crystal	space group	theory	Fermi-level density of states [per eV per atom]
BaIrSnGe	P4/nmm	r2SCAN	0.37
Ca5Pt2Ag2	Cmce, no. 64	r2SCAN	0.50
La2InGa2	Cmmm, no. 65	r2SCAN	0.52
MgPt6Ga8	R-3, no. 148	r2SCAN	0.21
Hg2AsF6	C2/m, no. 12	r2SCAN+rVV10	0.044
Cr2AlSi3	P4mm, no. 99	r2SCAN	0.28
NbPt5	Cmmm, no. 65	r2SCAN	0.75
Y6BiP3S2	C2/m	r2SCAN	0.29
CaNi2Al9	I41/amd	r2SCAN	0.32
Fe4Ni5Rh2	P-1, no. 2	r2SCAN	0.71
Sc2ZrZn5	Amm2, no. 38	r2SCAN	0.54
V2Pd6Zn	Fmmm, no. 69	r2SCAN	0.70
NiIr3Sb12	R-3, no. 148	r2SCAN+rVV10	0.28
SrPdSb	I41md, no. 109	r2SCAN+rVV10	0.37
Tb2ReC2	Pnma, no. 62	r2SCAN	0.37
YCo4B4	P42/n, no. 86	r2SCAN	0.29